First-principles data

reaction Mo((CH3)3CN)2(N(CH3)2)2* → Mo((CH3)3CN)(N(CH3)2)2* + (CH3)3CN* on Mo(110) precovered with 4.6 NH per nm², supercell area of 1.75 nm² by RPBE//rev-vdW-DF2 → apparent activation energy relative to the gas-phase reactant 1.47 eV, change in transition-state energy from the clean surface, with both energies relative to the gas 1.69 eV
reaction Ru(C6H6)(chd)* → Ru(cyclo[CH2CHCHCHCHCH])(C6H6)* + H* on Ru(0001) precovered with 7.5 H per nm², 1.59 nm² cell, chd: 1,3-cyclohexadiene by rev-vdW-DF2 (remark: this method missed its lab check on clean surfaces' barriers; any barrier to entering the layer is left out) → apparent activation energy relative to the gas-phase reactant -0.37 eV
Rh(CH₂CHCH₂)₃* → Rh(CH₂CHCH₂)₂(CH₂CHCH)* + H* on Rh(111) precovered with 3.8 NH/nm², supercell area of 1.57 nm² by RPBE//rev-vdW-DF2 (remark: any barrier to entering the layer is left out) → apparent activation energy relative to the gas-phase reactant 1.67 eV